Simulation summary

Task: estimate the HSE result for NbVO5 (space group P-1) (remark: doubtful: the cell and its end members may not have kept one structure).
Answer: mixing enthalpy with respect to C2/m Nb2O5 and C2/m V2O5 35.79 meV/atom

Q: What does LDA+U give for Nb3VO10 (space group P1) (remark: doubtful: it includes the strain energy of another functional's geometry)?
A: The mixing enthalpy with respect to C2/m Nb2O5 and C2/m V2O5 is 14.72 meV/atom.